DFT results

Calculations on TaMo3Se8 [P-6m2, #187] (+1.6% biaxial strain in the (0001) plane, other dimensions held) with PBE+D3(BJ) yield a mean nearest-neighbour distance of 2.557 Å, a shortest bond length from Se to its first coordination sphere of 2.547 Å and a longest center-to-vertex distance in the Se coordination polyhedron of 2.585 Å. With r2SCAN, we obtain for K6ZnSe4 [P63mc] (+1.5% biaxial strain in the (0001) plane, other dimensions held) a mean nearest-neighbour distance of 2.961 Å, a shortest bond length from Se to its first coordination sphere of 2.542 Å and a longest center-to-vertex distance in the Se coordination polyhedron of 2.552 Å. Calculations on GeZr3O8 [P-4m2, #115] (on the lattice of HfZr3O8) with PBE yield a mean nearest-neighbour distance of 2.041 Å and a mean bond length between the Ge site and its 4 nearest neighbours of 2.010 Å. With r2SCAN+D3(BJ), we obtain for platinum diantimonide (PtSb2) [P31m, #157] (on the lattice of PtBi2) a mean nearest-neighbour distance of 2.695 Å and a mean bond length between the Sb site and its 3 nearest neighbours of 2.713 Å.